r2SCAN meta-GGA run on Pd2AsP2Se (P21212) finished: magnetic moment = 0.00 μB per atom
r2SCAN+rVV10 run on CsTaS2 (P63/mmc) finished: magnetic moment = 0.00 μB per atom
r2SCAN meta-GGA run on Bi2Mg9O9 (Cmme) finished: magnetic moment = 0.00 μB per atom
r2SCAN meta-GGA run on Zr3SiB5 (P-3m1) finished: magnetic moment = 0.00 μB per atom
r2SCAN meta-GGA run on TaPt2 (Immm) finished: magnetic moment = 0.00 μB per atom
r2SCAN meta-GGA run on OsTe15O48 (R-3) (remark: the magnetic order is undecided) finished: magnetic moment = 0.03 μB per atom
r2SCAN meta-GGA run on SrZr4C3N2 (R-3m) finished: magnetic moment = 0.00 μB per atom
r2SCAN meta-GGA run on Cs2Ba4CuZn4Si29 (I-4) finished: magnetic moment = 0.00 μB per atom
r2SCAN meta-GGA run on FeSi15H14 (P3) finished: magnetic moment = 0.00 μB per atom
r2SCAN+rVV10 run on La2PbBi (R-3m) finished: magnetic moment = 0.00 μB per atom
r2SCAN meta-GGA run on IrPd4Sb5 (C2/c) finished: magnetic moment = 0.00 μB per atom
r2SCAN+rVV10 run on RbCoSe2 (C2/c) finished: magnetic moment = 0.00 μB per atom
HSE06 hybrid DFT run on YCuOS (P4/nmm) finished: magnetic moment = 0.00 μB per atom
DFT (PBEsol) run on Ce6SiO12 (R-3) finished: magnetic moment = 0.21 μB per atom
r2SCAN+rVV10 run on β-As2Te3 finished: magnetic moment = 0.00 μB per atom
r2SCAN meta-GGA run on Mg16TeSe12S3 (P63/mmc) finished: magnetic moment = 0.00 μB per atom
r2SCAN meta-GGA run on Li31MnO8SeCl15 (P2) (remark: the magnetic order is undecided) finished: magnetic moment = 0.09 μB per atom
r2SCAN meta-GGA run on Ir9Zn5GaSi3 (Amm2) finished: magnetic moment = 0.00 μB per atom
DFT (PBEsol) run on ScHf3C4 (Pm-3m) finished: magnetic moment = 0.00 μB per atom
r2SCAN meta-GGA run on Li2PbGeS3 (R3m) finished: magnetic moment = 0.00 μB per atom
r2SCANh run on BaMg5Ge3 (Pnma) finished: magnetic moment = 0.00 μB per atom
HSE06 hybrid DFT run on double perovskite Ca3WO6 finished: magnetic moment = 0.00 μB per atom
HSE06 hybrid DFT run on La2InAlO6 (P21/c) finished: magnetic moment = 0.00 μB per atom
r2SCAN+rVV10 run on Li2Ga2Ge2Si8Se2S (P-3m1) finished: magnetic moment = 0.00 μB per atom
r2SCAN meta-GGA run on La2ZrV2N6 (Ccce) finished: magnetic moment = 0.00 μB per atom
r2SCAN meta-GGA run on Mn7SiSb2 (I4mm) finished: magnetic moment = 0.25 μB per atom
r2SCAN meta-GGA run on Zr8Co7Bi8 (F-43m) finished: magnetic moment = 0.00 μB per atom
rev-vdW-DF2 run on K3Zn2As2 (R-3m) finished: magnetic moment = 0.00 μB per atom
r2SCAN+rVV10 run on Cs2CaLu4Te8 (Pmma) finished: magnetic moment = 0.00 μB per atom
revTPSS run on CrB4 (Pnnm) finished: magnetic moment = 0.00 μB per atom
r2SCAN+rVV10 run on K2MgGeS4 (Fddd) finished: magnetic moment = 0.00 μB per atom
HSE06 hybrid DFT run on La6Sc4Ga3Al2O21(BO3) (C2) finished: magnetic moment = 0.00 μB per atom